{"formula": "WMoS4", "case": "two-dimensional structure", "xc": "HSE06@PBE", "conduction band minimum below the vacuum level [eV]": 3.61}
{"formula": "In2PBr", "case": "sheet", "xc": "PBE+D3(BJ)", "conduction band minimum below the vacuum level [eV]": 5.28}
{"formula": "Zr3S2Se4", "case": "sheet", "xc": "PBEsol", "remark": "doubtful", "conduction band minimum below the vacuum level [eV]": 5.18}
{"formula": "SnSb2Te4", "case": "two-dimensional structure, ε_biax = +1.2% in plane", "xc": "PBE", "conduction band minimum below the vacuum level [eV]": 4.48}